First-principles data

PET-OMat-S (machine-learned potential) run on monoclinic CrTa7 [No. 12] (remark: without LO-TO splitting) finished: top zone-centre optical mode = 203 cm^-1
DFT (PBEsol) run on rhombohedral Cr3Ti2Hf2N7 [No. 160], at 6 GPa finished: V/N = 9.3 A^3/atom